CdBe3STe3 in R3m
functional: hybrid DFT (HSE06)
remark: doubtful
effective mass of electrons: 0.28 m_e